Simulation summary

Crystal; Space group; Case; Functional; Remark; Result
Zr4CN2; I-4m2; -; PET-MAD-S 1.6 (machine-learned potential); -; formation energy -1.5 eV/atom
ordered Sn0.25Ge0.125Si0.625; P3m1; (0001) in-plane biaxial strain of +0.8%; HISS+SOC; doubtful; computed energy band gap 0.3 eV
Au6Cu; P4/mmm; -; hybrid DFT (HSE06); without LO-TO splitting; ω_max(Γ) 152 cm-1
LaNiZnGe; R3m; -; DFT (r2SCAN); -; formation energy -0.5 eV/atom